Ag₃Sn (P6̄m2) was studied in r2SCAN meta-GGA, where its field gradient Vzz (Sn) equals -5.51 ×10²¹ V/m² and its field gradient's asymmetry (Sn) equals 0.00.

SrCdCo₂F₈ (Cmmm) was studied in r2SCAN+U, where its field gradient Vzz (Co) equals -8.78 ×10²¹ V/m², its field gradient's asymmetry (Co) equals 0.56, its quadrupole coupling size (Co) equals 89.2 MHz and its highest NQR line (Co) equals 18.5 MHz.

BaAu₂BiSb (P2₁/m) was studied in r2SCAN+rVV10, where its field gradient Vzz (Ba) equals -2.39 ×10²¹ V/m², its field gradient's asymmetry (Ba) equals 0.67, its quadrupole coupling size (Ba) equals 13.6 MHz, its highest NQR line (Ba) equals 7.30 MHz, its field gradient Vzz (Bi) equals -14.1 ×10²¹ V/m² and its field gradient's asymmetry (Bi) equals 0.35.

Within r2SCAN meta-GGA, SrAg₁₀Zn₂ (Fmmm) is found to have a field gradient Vzz (Zn) of -2.74 ×10²¹ V/m², a field gradient's asymmetry (Zn) of 0.83, a quadrupole coupling size (Zn) of 8.07 MHz and a highest NQR line (Zn) of 2.20 MHz.